Calculated properties

We ran MACE-MPA-0 (machine-learned potential) on Li2TaNbO6 (R-3) (-0.5% uniaxial strain along [11-20]) and found that its elastic strain energy is 0.190 meV per atom and its σ_uniaxial (tensile > 0) is -1.101 GPa.

We ran PET-OMat-S (machine-learned potential) on trigonal ordered Ga0.5Al0.5N (P3m1) (uniaxial strain ∥ [0001]: -0.75%) and found that its elastic strain energy is 0.709 meV per atom and its σ_uniaxial (tensile > 0) is -2.611 GPa.